Computed values

Task: estimate the r²SCAN result for an O atom (bonded to 3 In and 1 Ga; 2.54 Å from the defect) at an O vacancy (charge 0; the missing O was bonded to 1 In, 1 Ga and 1 Zn; nearest metals Ga at 1.5 Å, Zn at 1.7 Å, In at 2.3 Å, Zn at 3.0 Å and Zn at 3.2 Å) in low-density amorphous InGaZnO4 (5.24 g/cm³) (remark: such values missed their lab check; a learned potential made the glass; the structure isn't a minimum in HSE06).
Answer: quadrupole coupling C_Q of ¹⁷O -3.76 MHz and field-gradient asymmetry η 0.70